Compound & Symmetry & Method & Formation energy [eV per atom] \\
\hline
La3C3Cl2 & P21/c & DFT (r2SCAN) & -1.30 \\
MgY$_5$S$_6$ & C2/m & DFT (r2SCAN) & -2.13 \\
ZnEr$_2$BaO$_5$ & Pnma & DFT (r2SCAN) & -3.22 \\
FeNi12Al3 & P4/mmm & DFT (r2SCAN) & -0.35 \\